Simulation summary

At the r2SCAN+SOC level, Zn at the Pd position (Zn(Pd)) in YPdAl5 (space group P4/mmm) (1/4 substitution) shows a D(E) averaged from about 0.4 eV below to about 0.4 eV above E_F of 0.292 states/eV per atom.
At the rVV10 level, Mg substituting for Bi (next to 6 Te) in Bi2Sb4Se3Te6 (space group P3m1) (1 in 6) shows an energy of substitution of -0.69 eV.